Simulation summary

Compound & Symmetry & Theory & V/N [A^3/atom] \\
\hline
hexagonal LaLiSbH & P-6m2, #187 & DFT-PBE & 19.3 \\